Compound & Symmetry & Functional & Result \\
\hline
MgMoRu$_{2}$ & #123 & r2SCAN & V$_{zz}$ at the Mg nucleus 0.08 ×10²¹ V/m²; quadrupole asymmetry parameter for magnesium 0.00; absolute value of eQV_zz/h at the magnesium nucleus 0.396 MHz; highest NQR transition frequency for Mg 0.119 MHz; V$_{zz}$ at the Mo nucleus 1.57 ×10²¹ V/m²; quadrupole asymmetry parameter for molybdenum 0.00 \\
LaNp$_{2}$Te$_{6}$Tl$_{3}$ & #12 & r2SCAN+rVV10 & magnetic moment 0.00 μB/atom \\
Ag7SeS3 & Cm & r2SCAN & n(Ag 4d) per atom summed over filled states 9.8; normalized first moment of the occupied Ag 4d projected density of states about E$_{F}$ -3.75 eV; n(Se 4p) per atom summed over filled states 4.7; normalized first moment of the occupied Se 4p projected density of states about E$_{F}$ -2.96 eV; n(S 3p) per atom summed over filled states 4.9; normalized first moment of the occupied S 3p projected density of states about E$_{F}$ -3.06 eV \\
K$_{2}$O$_{6}$TcU & #225 & r2SCAN & magnitude of the Tc spin magnetic moment with spin-orbit coupling 1.57 μ_B \\
trigonal TlPbCeCl6 & P-31c & HSE06 & theoretical bandgap energy 4.83 eV \\
C$_{8}$H$_{16}$Cl$_{3}$N$_{4}$S$_{2}$Sb & #2 & r2SCAN+rVV10 & E(VB) − E(VB−1) 0.17 eV \\
Ag8Zn3Ga2 & C2/m & r2SCAN & unscreened plasma energy of the conduction electrons 5.26 eV; unscreened plasma energy (minimum over polarisation directions) 4.97 eV; LSPR quality factor −ε′/ε″ (λ = 633 nm) 0.77; solar absorptance of an opaque sample 26 %; VLT (10 nm film) 23 %; energy width ΔE of the hyperbolic window 0.00 eV \\
Pd$_{2}$Pt & #139 & r2SCAN & density of states at the Fermi energy 1.36 per eV per atom \\